Calculated properties

A neutral O vacancy (next to 3 Ga and 1 Mg) in inverse spinel MgGa2O4 (space group Imma) (28-atom cell, from the pure elements) was studied in DFT (PBE) (remark: doubtful: it includes the strain energy of another functional's geometry), where its formation energy E<sub>f</sub> equals 4.7 eV.
Neutral O in an interstitial position (O<sub>i</sub>) in C6 Pb1 Si5 (space group P3m1) (36-atom cell, μ<sub>i</sub> = μ<sub>i</sub>(pure element)) was studied in DFT-LDA (remark: doubtful: it includes the strain energy of another functional's geometry), where its formation energy E<sub>f</sub> equals -0.7 eV.